Calculations on a neutral missing Si atom (V_Si) (4-fold site) in GaCu₄Ca₂Si₃ in P-4m2, No. 115 (supercell of 30 atoms) with HSE yield a density of states within about 0.4 eV of the Fermi level of 0.349 states/eV per atom. Calculations on Zr₃HfP₃O in Immm, No. 71 with GGA-PBEsol yield a density of states within about 0.4 eV of the Fermi level of 0.498 states/eV per atom. With MS2, we obtain for InMo₄GeC₂ in P-6m2, No. 187 a density of states within about 0.4 eV of the Fermi level of 0.575 states/eV per atom. Calculations on a neutral Co vacancy in Sr2CoWO6 in P21/c (40-atom cell) with GGA-PBEsol yield a density of states within about 0.4 eV of the Fermi level of 0.258 states/eV per atom, a spin polarisation near the Fermi level of -66.78 %, a net spin moment of the cell of 7.045 μB and a largest spin moment on one atom of 2.745 μB. Calculations on Pd₅TiSb in P4/mmm, No. 123 with HSE yield a density of states within about 0.4 eV of the Fermi level of 0.379 states/eV per atom. Calculations on a Ge-for-In substitution (Ge_In) in In₂Cu₁₇ in R-3m, No. 166 (1-in-4 replacement) with r²SCAN yield a density of states within about 0.4 eV of the Fermi level of 0.325 states/eV per atom. With GGA-PBEsol, we obtain for Co3CSn in R-3m a density of states within about 0.4 eV of the Fermi level of 0.854 states/eV per atom, a spin polarisation near the Fermi level of -7.65 % and a largest spin moment on one atom of 0.462 μB. Calculations on NbW3Mo2C3 in P3m1 with rev-vdW-DF2 yield a density of states within about 0.4 eV of the Fermi level of 0.443 states/eV per atom. Calculations on a Mo-for-Fe substitution (Mo_Fe) (next to 4 Fe and 4 Ge) in D03 Fe₃Ge (1-in-24 replacement) with r²SCAN+rVV10 yield a density of states within about 0.4 eV of the Fermi level of 0.757 states/eV per atom, a spin polarisation near the Fermi level of -44.10 %, a net spin moment of the cell of 54.23 μB and a largest spin moment on one atom of 2.779 μB. With LAK, we obtain for a Nb-for-Hf substitution (Nb_Hf) in dihafnium sulfide in P6₃/mmc, No. 194 (1-in-16 replacement) a density of states within about 0.4 eV of the Fermi level of 0.477 states/eV per atom. Calculations on AlFeMnTi in F-43m, No. 216 with BEEF-vdW (remark: doubtful) yield a density of states within about 0.4 eV of the Fermi level of 0.969 states/eV per atom, a spin polarisation near the Fermi level of -64.44 % and a largest spin moment on one atom of 1.918 μB. Calculations on a neutral Ga interstitial in SrCuGa6 in P4/mmm (32-atom cell) with HSE yield a density of states within about 0.4 eV of the Fermi level of 0.228 states/eV per atom. With TM, we obtain for neutral H in an interstitial position (Hᵢ) in TlFe₂S₂ in I4/mmm, No. 139 (supercell of 25 atoms) a density of states within about 0.4 eV of the Fermi level of 0.527 states/eV per atom. Calculations on Mg2Rh in I4/mcm with AM05 yield a density of states within about 0.4 eV of the Fermi level of 0.435 states/eV per atom. With r²SCAN, we obtain for N substituting for C (site 1 of 4) in Si7C4Ge3 in P1 (1 in 8) a density of states within about 0.4 eV of the Fermi level of 0.150 states/eV per atom. With AM05, we obtain for NiRhZrMg in F-43m, No. 216 a density of states within about 0.4 eV of the Fermi level of 0.667 states/eV per atom.